Simulation summary

compound; symmetry; theory; mean plasma frequency [eV]
As1 Ni1 Sb1; P2_13, #198; r²SCAN, from the Fermi surface; 2.32